With PET-OMat-S (machine-learned potential), we obtain for neutral Pd on the Cu site (next to 8 Cu, 2 Pd and 2 Pt) in PtPdCu6 (P4/mmm) (32-atom supercell, referenced to the pure elements) a formation energy E_f of 0.1 eV.